Calculated properties

formula; space group; theory; remark; ΔH_mix relative to Li2BF5 (I41/amd) and Na2BF5 (I41/amd) [meV/atom]
NaLi3B2F10; C2/m; HSE06; doubtful: it includes the strain energy of another functional's geometry; 4.528